First-principles data

At the r2SCAN+rVV10 level, Tl3CeMn2Se6 (space group C2/m) shows a formation energy of -0.9 eV per atom. At the r²SCAN level, La3Pd2Ga2 (space group Pbcm) shows a formation energy of -0.8 eV per atom. According to r²SCAN, Li$_4$PtSiO$_6$ (space group #5) has a formation energy of -2.1 eV per atom. According to r2SCAN+rVV10, NiPdSb$_6$ (space group #12) has a formation energy of -0.2 eV per atom.